{"formula": "GeO6Si2", "sg": "No. 21", "case": "ε_biax = +1% in the (001) plane", "xc": "PBE", "longest distance from Si to its first shell of neighbours [Å]": 1.629, "strain normal to the (001) plane [%]": -1.249}
{"formula": "CoPdSi2", "sg": "No. 11", "case": "uniaxial strain ε = +1.5% along [100]", "xc": "PBE", "longest distance from Si to its first shell of neighbours [Å]": 2.593, "mean transverse strain [%]": -0.604}
{"formula": "Pt5PdGe2Si", "sg": "Amm2", "case": "at 9 GPa", "xc": "r2SCAN", "longest distance from Si to its first shell of neighbours [Å]": 2.536, "change in volume [%]": -3.869}
{"formula": "Ge9Si7", "sg": "Pm", "case": "-1.2% biaxial strain in the (100) plane", "xc": "PBEsol", "longest distance from Si to its first shell of neighbours [Å]": 2.402, "strain normal to the (100) plane [%]": 0.633}